{"formula": "MnBi2S4", "sg": "I41/amd", "xc": "r2SCAN", "calculated widest gap near the Fermi level [eV]": 1.876, "calculated gap between filled and empty levels [eV]": 1.876}
{"formula": "SrGa2B2O7", "sg": "Cmcm", "case": "neutral interstitial Ga, relative to the pure elements, supercell of 48 atoms", "xc": "HSE06", "formation energy [eV]": 4.93}
{"formula": "Ag2IrF6", "sg": "P-31m", "case": "neutral Ag vacancy, relative to the pure elements, supercell of 27 atoms", "xc": "SevenNet-0 (machine-learned potential)", "formation energy [eV]": 0.39}
{"formula": "ZnWF6", "sg": "R-3", "case": "neutral W vacancy, 32-atom cell", "xc": "r²SCAN+SOC", "density of states within about 0.4 eV of the Fermi level [states/eV per atom]": 0.457}